Computed values

Task: estimate the HSE06 on r2SCAN geometries result for a Ga atom (bonded to 4 O; 3.46 Å from the defect) at interstitial H (charge -1; as H on metal; nearest metals Zn at 1.7 Å, In at 1.8 Å, Zn at 2.9 Å, In at 3.2 Å and Ga at 3.3 Å) in amorphous InGaZnO₄ with a low mass density of 4.75 g cm⁻³ (remark: such values missed their lab check; a learned potential made the glass; usually not the lowest form at this charge).
Answer: ⁷¹Ga quadrupole coupling C_Q (eQV_zz/h) 18.8 MHz